First-principles data

We ran DFT-HSE06 on a pair made of a Zr-on-Hf substitution and an interstitial N atom (Zr_Hf–Nᵢ) in monoclinic hafnium dioxide (P2₁/c, No. 14) (charge 0, spin 1/2, about C1 symmetry, nucleus: O with 3 Hf at 2.04 to 2.15 Å, 2.51 Å from the atom with the most spin) (remark: this charge is never the stable one) and found that its net p spin on the atom (in its PAW sphere) is 0.042 electrons.
We ran DFT-HSE06 on F on O's site next to Mg on Al's site in α-Al2O3 (R-3c) (charge -1, spin 1/2, about C1 symmetry, nucleus: O with 4 Al at 1.85 to 2.02 Å, 2.02 Å from the atom with the most spin) (remark: this charge is never the stable one) and found that its net p spin on the atom (in its PAW sphere) is 0.023 electrons.
We ran DFT-HSE06 on a pair made of a Zn-on-Ga substitution and a Zr-on-Ga substitution (ZnGa–ZrGa) in monoclinic gallia (charge +1, spin 1/2, on the Ga site with 4 O at a mean 1.84 Å and the Ga site with 6 O at a mean 2.00 Å, about C1 symmetry, nucleus: O with 2 Ga at 1.90 to 2.02 Å and 1 Zn at 1.98 Å, with the most spin) and found that its net p spin on the atom (in its PAW sphere) is 0.579 electrons.
When a pair made of a Cu-on-Zn substitution and a Si-on-Zn substitution (CuZn–SiZn) in wurtzite zinc monoxide (P6₃mc, No. 186) (charge +2, spin 1/2, about C1 symmetry, nucleus: O with 1 Cu at 1.88 Å and 3 Zn at 1.98 to 2.00 Å, 1.88 Å from the atom with the most spin) is calculated with DFT-HSE06, the net p spin on the atom (in its PAW sphere) is 0.051 electrons.
We ran DFT-HSE06 on C on N's site next to Ti on Al's site in wurtzite AlN (P63mc) (charge +1, spin 1/2, about C3v symmetry, nucleus: N with 4 Al at 1.89 to 1.90 Å, 3.0 Å from the atom with the most spin, mean of 3 alike) and found that its net p spin on the atom (in its PAW sphere) is 0.037 electrons.
When a pair made of a C-on-O substitution and a Si-on-Hf substitution (CO–SiHf) in ordered Hf₀.₅Zr₀.₅O₂ (Pc, No. 7) (polar orthorhombic phase, Hf and Zr in alternate (001) planes, charge +1, spin 1/2, on the O site with 2 Hf and 1 Zr at a mean 2.11 Å, about C1 symmetry, nucleus: O with 1 C at 1.44 Å, 1 Hf at 2.13 Å and 2 Zr at 2.26 to 2.87 Å, 1.44 Å from the atom with the most spin) is calculated with DFT-HSE06, the net p spin on the atom (in its PAW sphere) is 0.049 electrons.
We ran DFT-HSE06 on a Tc-on-Ti substitution (TcTi) in tetragonal strontium titanium oxide (charge +2, spin 1/2, about C1 symmetry, nucleus: O with 1 Tc at 1.97 Å, 1 Ti at 1.98 Å and 2 Sr at 2.71 to 2.75 Å, 1.97 Å from the atom with the most spin) (remark: some of the distortion may be the host's own) and found that its net p spin on the atom (in its PAW sphere) is 0.039 electrons.
We ran DFT-HSE06 on a pair made of a F-on-O substitution and an Y-on-Ge substitution (FO–YGe) in alpha-quartz germanium oxide (charge -1, spin 1/2, about C1 symmetry, nucleus: O with 1 Ge at 1.69 Å and 1 Y at 2.09 Å, 3.38 Å from the atom with the most spin) (remark: this charge is never the stable one) and found that its net p spin on the atom (in its PAW sphere) is 0.006 electrons.
When a pair made of a Na-on-Mg substitution and a Mg vacancy (NaMg–VMg) in periclase (magnesium monoxide) (charge 0, spin 3/2, about Cs symmetry, nucleus: O with 6 Mg at 2.07 to 2.14 Å, 2.8 Å from the atom with the most spin) is calculated with DFT-HSE06, the net p spin on the atom (in its PAW sphere) is 0.054 electrons.